Computed values

When randomly located lithium vacancy defects (V_Li) in lithium aluminide (Fd-3m) (concentration 12% on the lithium sublattice, 6.2 per 100 sites overall) is calculated with DFT (PBEsol), the typical nearest-neighbor distance d(Li–Li) is 2.75 Å, the typical nearest-neighbor distance from Li to Al is 2.70 Å and the typical nearest-neighbor distance d(Al–Al) is 2.70 Å.